At the DFT (LDA) level, TeSe5 (P2) (remark: doubtful: it includes the strain energy of another functional's geometry) shows a total energy minus that of the C2 configuration in which 33% of pairs are unlike of -6.895 meV per atom.